Computed values

At the PBEsol level, K4TaNb3S12 (R3m) shows a D_calc of 3.642 g/cc, an average distance from each atom to its closest neighbor of 2.497 Å, a unit-cell edge length a of 13.64 Å, a c of 8.489 Å, a Nb–neighbour distance averaged over the 3 closest atoms of 2.276 Å and a Ta–neighbour distance averaged over the 3 closest atoms of 2.286 Å.
At the PBE level, Al4Pt3 (C2/m) shows a density of states within about 0.4 eV of the Fermi energy of 0.365 states/eV per atom.
At the PET-OMat-S (machine-learned potential) level, ordered Zn0.5Cd0.5Se0.5S0.5 (Pm) shows a mixing enthalpy with respect to Pmn21 Zn2SeS and Pmn21 Cd2SeS of 9.777 meV/atom.
At the PBE level, GeO8Zr3 (I-42m) shows an E_form of -2.97 eV/atom.
According to PBE, the (11-20) surface of WC-type NbN (P-6m2) (8.8 Å film) has a specific surface energy of 2.86 J/m².
At the PBEsol level, a neutral Si vacancy defect (next to 3 Pd, 2 Pt, 5 Si and 3 Ti) in Pd3Pt2Si8Ti3 (Pm) (32-atom cell, μi = μi(pure element)) shows an energy of formation of 0.95 eV.
According to optB88-vdW, the (11-20) surface of delafossite AgInO2 (R-3m) (9.9 Å film) has an electron affinity of 4.80 eV.
According to PBE, a neutral V-on-Ta antisite in TaV4Mo (F-43m) (24-atom cell, from the pure elements) (remark: doubtful: it includes the strain energy of another functional's geometry) has an energy of formation of 0.54 eV.
According to r2SCAN, a (111) film of Au (about 7 Å thick, with Cu for the outermost Au) has a density of states within about 0.2 eV of the Fermi energy of 0.327 states/eV per atom.
According to PBE, body-centered cubic elemental tantalum(001) (21.3 Å thick layer) has a vacuum work function of 3.83 eV. Experiment gives it a work function of 4.15 eV (single crystal, (001) face).
According to PBEsol, a neutral Al vacancy in Ga3AlP3As (P3m1) (32-atom cell) (remark: doubtful: the moment doesn't fit the electron count, so bands are partly filled on this k-mesh) has a calculated largest energy gap near the Fermi level of 0.953 eV and a calculated E_gap (HOMO-LUMO) of 0.000 eV.
At the r2SCAN level, a (001) slab of hafnium(IV) oxide (thickness ≈ 10 Å, S substituted for the outermost O) shows an electron affinity of 4.04 eV.